First-principles data

According to r2SCAN, a (100)-oriented film of Ag₂Sn (≈7 Å thick, Sn → In substitution at the outermost Sn sites) (remark: doubtful) has a near-Fermi-level density of states (DOS, window half-width ≈ 0.2 eV) of 0.398 states/eV per atom.